K2AuH5 (#107) by DFT (PBEsol) → Debye temperature (elastic) 198.4 K